* CrCu2ZnGa2 (P4/mmm): DFT-r2SCAN enthalpy of formation -0.06 eV/atom
* orthorhombic Re₂CoB₂ (Immm, orthorhombic): DFT-r2SCAN enthalpy of formation -0.24 eV/atom
* rhombohedral Li₂MnReO₆ (R3, rhombohedral): DFT-r2SCAN enthalpy of formation -1.95 eV/atom
* triclinic TlPbCuO₂ (P1̄, triclinic): r2SCAN+rVV10 enthalpy of formation -0.82 eV/atom
* KSc2F7 (I4/mmm): DFT-r2SCAN enthalpy of formation -3.98 eV/atom
* triclinic strontium chromite (P1, triclinic): r2SCAN+U enthalpy of formation -2.61 eV/atom
* Pb2Pt5O12 (R-3): r2SCAN+rVV10 enthalpy of formation -0.74 eV/atom
* monoclinic K₂BiScTe₄ (P2/c, monoclinic): DFT-HSE06 enthalpy of formation -1.06 eV/atom